## hydroxylated monoclinic HfO2(001), with 7.6 bridging OH per nm², surface Hf atom (bonded to 6 O, and to F of the adsorbate; 1.5 Å below the adsorbate-free surface's top heavy atom) beside reacted MoF6 (split into F5MoO (with O from the slab, on Hf) and F (on Hf)), coverage 0.95 per nm²
PBEsol ΔSCF on r2SCAN+rVV10 geometries results
remark: its lab check passed, but had no case like this; other products may be lower; less sure for a transition metal in a compound
Hf 4f7/2 core-level shift with respect to the substrate line: 0.52 eV